Computed values

[DFT (r2SCAN)] ScRh16Pt7 in Cm, (201) surface: specific surface energy = 2.43 J m-2
[DFT (r2SCAN)] Zr2ScSb(100) surface in I-4: specific surface energy = 1.37 J m-2
[r2SCAN+rVV10] ZnCuAgGeTe4(213) surface in I-4: specific surface energy = 0.49 J m-2
[DFT (r2SCAN)] Fe3MnNb2(21-30) surface in P6_3/mmc: specific surface energy = 2.67 J m-2
[rev-vdW-DF2] high-pressure monoclinic niobium trisulphide(10-1) surface: specific surface energy = 0.19 J m-2
[r2SCAN+rVV10] BiSnCdSb(0001) surface in R3m: specific surface energy = 0.33 J m-2
[DFT (r2SCAN)] InBa3N(111) surface in Pm-3m: specific surface energy = 0.27 J m-2
[DFT (r2SCAN)] Ag2PtY3(10-12) surface in P-3m1: specific surface energy = 1.08 J m-2
[DFT-PBEsol] PdZrSi(210) surface in Pnma: specific surface energy = 2.01 J m-2
[DFT (r2SCAN)] CoSrGe2O6(010) surface in C2/c: specific surface energy = 0.80 J m-2
[DFT (r2SCAN)] AuCu(114) surface in Imma: specific surface energy = 1.27 J m-2
[DFT-PBEsol] RhYO3(120) surface in Pnma: specific surface energy = 1.99 J m-2
[r2SCAN+rVV10] CuAlSnS4 in Imma, (011) surface (remark: may be polar): specific surface energy = 0.71 J m-2
[RPBE] Sn2AuCo(01-11) surface in P-3m1, non-spin-polarized: specific surface energy = 0.81 J m-2
[DFT (r2SCAN)] Os2Bi2O7(100) surface in Fd-3m: specific surface energy = 0.81 J m-2
[DFT (r2SCAN)] Ba7Sb3O2 in I4/mmm, (110) surface: specific surface energy = 0.43 J m-2
[DFT (r2SCAN)] Th2Al2C3 in Pnnm, (210) surface: specific surface energy = 1.49 J m-2
[DFT (r2SCAN)] Pb3NiTb5(21-32) surface in P6_3/mcm, non-spin-polarized: specific surface energy = 1.10 J m-2
[r2SCAN+U] Fe7AlP8O32(100) surface in P1: specific surface energy = 0.67 J m-2
[DFT (r2SCAN)] Ga2Mn2Ge(110) surface in C2/m: specific surface energy = 1.04 J m-2
[DFT (r2SCAN)] tungsten digermanide(10-12) surface in P6_222: specific surface energy = 1.11 J m-2
[DFT (r2SCAN)] PaRbO3(310) surface in Pm-3m: specific surface energy = 1.03 J m-2
[DFT (r2SCAN)] Al9Fe2Ba(20-21) surface in P6/mmm: specific surface energy = 1.28 J m-2
[r2SCAN+rVV10] Cu16Hg7RhSi8Te24S8 in Cm, (001) surface: specific surface energy = 0.47 J m-2